the (11-20) AlGaScN3 surface [#156] (slab thickness = 6.1 Å) was studied in DFT (PBEsol) (remark: doubtful: it includes the strain energy of another functional's geometry), where its surface energy equals 2.3 J/m2.
Within SevenNet-l3i5 (machine-learned potential), the (11-20) Al2Ga3PAs4 surface [#160] (slab thickness = 6.0 Å) is found to have a surface energy of 0.7 J/m2.